formula  symmetry  method  remark  result  experiment
SrZn₂N₂  P3̄m1, trigonal  Boltzmann equation in r2SCAN  -  relative coherence contribution to the lattice thermal conductivity at room temperature (BTE, r2SCAN) 2.78 %; highest-to-lowest directional ratio of lattice thermal conductivity κl at room temperature obtained by solving the BTE with r2SCAN force constants 1.06; r2SCAN BTE phonon thermal conductivity κph in the direction of poorest heat conduction at room temperature 8.40 W/mK; mean fractional phonon linewidth at room temperature from r²SCAN Boltzmann transport calculations 3.22 %; direction-averaged lattice contribution to the thermal conductivity at room temperature from Boltzmann transport theory at the r2SCAN level 8.58 W/mK; r²SCAN κl,avg at room temperature and grain size d = 20 nm 3.88 W/mK  -
Ba3(BO3)P  P63/mmc  Boltzmann equation in r2SCAN+rVV10  -  relative coherence contribution to the lattice thermal conductivity at room temperature (BTE, r2SCAN) 7.26 %; highest-to-lowest directional ratio of lattice thermal conductivity κl at room temperature obtained by solving the BTE with r2SCAN force constants 1.26; r2SCAN BTE phonon thermal conductivity κph in the direction of poorest heat conduction at room temperature 1.71 W/mK; mean fractional phonon linewidth at room temperature from r²SCAN Boltzmann transport calculations 3.49 %; direction-averaged lattice contribution to the thermal conductivity at room temperature from Boltzmann transport theory at the r2SCAN level 2.00 W/mK  -
calcite-type GaBO₃  R3̄c, rhombohedral  Boltzmann equation in r2SCAN  -  relative coherence contribution to the lattice thermal conductivity at room temperature (BTE, r2SCAN) 2.10 %; highest-to-lowest directional ratio of lattice thermal conductivity κl at room temperature obtained by solving the BTE with r2SCAN force constants 1.03; κ_lat along the lowest-conductivity axis (T = 300 K, r²SCAN) 16.91 W/mK; mean fractional phonon linewidth at room temperature from r²SCAN Boltzmann transport calculations 1.09 %; direction-averaged lattice contribution to the thermal conductivity at room temperature from Boltzmann transport theory at the r2SCAN level 17.10 W/mK  -
Bi₂Te₂Se  R3̄m, rhombohedral  Boltzmann equation in r2SCAN+rVV10  relaxed again to a volume 8% larger than its try's  relative coherence contribution to the lattice thermal conductivity at room temperature (BTE, r2SCAN) 5.80 %; highest-to-lowest directional ratio of lattice thermal conductivity κl at room temperature obtained by solving the BTE with r2SCAN force constants 3.29; r2SCAN BTE phonon thermal conductivity κph in the direction of poorest heat conduction at room temperature 0.74 W/mK; mean fractional phonon linewidth at room temperature from r²SCAN Boltzmann transport calculations 2.99 %; direction-averaged lattice contribution to the thermal conductivity at room temperature from Boltzmann transport theory at the r2SCAN level 1.88 W/mK  thermal conductivity 1.56 W/(m K) (conductivity 0.85e4 S/m)